Computed values

the fourth transition state in the aqueous cleavage of the Si-N bond of Si(NH2)3-NHSi(OH)3 (a cluster model of silicon nitride) by H3PO4 (3 further explicit waters, etchant at 1 mol/L, associative path; at this point: Si-N breaks) was studied in ωB97M-V/SMD//B3LYP-D4, where its Si–N(leaving group) Wiberg bond index equals 0.14, its q_IAO(central Si) equals 1.80 e and its leaving-nitrogen IAO charge equals -1.02 e.
Within scalar-relativistic r2SCAN, a two-atom system of uncharged Te and Pt in free space (lowest-energy electronic state found) is found to have a HOMO level at 0.9 Å separation of -5.99 eV, a HOMO level at 1 Å separation of -6.31 eV, a HOMO level at 1.1 Å separation of -5.91 eV, a HOMO level at 1.2 Å separation of -5.22 eV, a HOMO level at 1.3 Å separation of -5.19 eV and a HOMO level at 1.4 Å separation of -5.52 eV.
Within r2SCAN+rVV10, free-standing pristine graphene, at 4% biaxial tension is found to have a work function of 4.60 eV.
Within B2GP-PLYP-D3(BJ)//ωB97X-D3(BJ), the gas-phase ion-pair formation e⁻ + BCl2(dmp) → BCl(dmp)⁺ + Cl⁻ + e⁻ (dmp: 3-dimethylaminopropyl) (remark: not checked against measurements) is found to have an Eth (thermochemical, 0 K) of 6.04 eV.
A Hf atom (bonded to 1 H at 2.00 Å and 7 O at 2.06 to 2.31 Å; bonded to the added H; 4.1 Å into the monoclinic HfO2 from the interface) at interstitial H (charge -1; 4.5 Å into the monoclinic HfO2 from the interface) in a stack of interface model of monoclinic HfO2(001) on a-SiO2 was studied in PBEsol ΔSCF on HSE06 geometries (remark: atoms' shifts narrowly missed their lab check; one small model of the interface; the frozen core made Hf's shifts 21% too large in test molecules), where its Hf 4f core-level shift relative to the mean binding energy inside the defect-free monoclinic HfO2 equals -0.50 eV, its Hf 4f binding-energy shift excluding final-state screening, referenced to the average inside monoclinic HfO2 without the defect equals -0.39 eV and its Hf 4f core-level shift due to final-state effects, taking as reference the mean line inside the defect-free monoclinic HfO2 layer equals -0.11 eV.
a two-atom system of uncharged Co and Re in free space (lowest-energy state found, zero impact parameter, as a function of c.m. collision energy) was studied in scalar-relativistic ωB97M-V (remark: not checked against measurements; lacks spin-orbit coupling, which matters here), where its r_min at 1 eV equals 1.877 angstrom, its r_min at 3 eV equals 1.733 angstrom, its r_min at 10 eV equals 1.488 angstrom, its r_min at 30 eV equals 1.281 angstrom and its r_min at 100 eV equals 1.055 angstrom.
Within HSE06 ΔSCF on r2SCAN geometries, Si on a lattice site next to As on a lattice site in diamond-cubic Ge (at the measured lattice, charge +1, atom: As with 1 Si at 2.43 Å and 3 Ge at 2.50 Å, part of the defect) (remark: such values missed their lab check; one k-point can split like atoms by about 0.3 eV) is found to have a ΔEB(As 3d) relative to As_Ge (q = +1) of 0.05 eV.
H interstitial in an W(110)/amorphous HfO2/W(110) stack (8.7 Å from the electrode surface plane at interface 1, inside amorphous HfO2, 8.8×10¹³ cm⁻²) was studied in hybrid DFT (HSE06) (remark: one site in one model), where its charge state adopted at the electrode's Fermi energy equals -1 e, its ΔN_Bader of the electrode due to the defect (positive for electrons gained) equals -0.32, its shortest bond length of the H atom, to Hf equals 1.92 angstrom and its qB(H), the net Bader charge equals -0.56 e.